PdTi4S8 [R-3m]; r2SCAN; Fermi-level DOS projected onto Pd 4d orbitals (per eV per Pd atom): 0.78; Fermi-level DOS projected onto Ti 3d orbitals (per eV per Ti atom): 0.76; Fermi-level DOS projected onto S 3p orbitals (per eV per S atom): 0.12
monoclinic Y$_{4}$CNSe$_{2}$ [P2/m]; r2SCAN; interband imaginary permittivity ε″ at 0.5 eV: 0.84; interband imaginary permittivity ε″ at 0.75 eV: 0.23; interband imaginary permittivity ε″ at 1 eV: 0.11; interband imaginary permittivity ε″ at 1.25 eV: 0.08; interband imaginary permittivity ε″ at 1.5 eV: 0.36; interband imaginary permittivity ε″ at 2 eV: 3.5